{"formula": "H loss from cyclo[C(CC)CCHCCHCH]* to the surface, giving cyclo[C(CC)CCCCHCH]* + H*, on Ru(10-11)", "xc": "harmonic transition-state theory on optB88-vdW//rev-vdW-DF2", "remark": "the same calculation in rev-vdW-DF2 missed its lab check on barriers", "log10 k_fwd (s⁻¹) at 200 °C": 3.5, "log10 k_fwd (s⁻¹) at 300 °C": 5.2, "log10 k_fwd (s⁻¹) at 400 °C": 6.4, "300 °C reverse rate constant per site at unit coverages, log10(k/s⁻¹)": 6.9}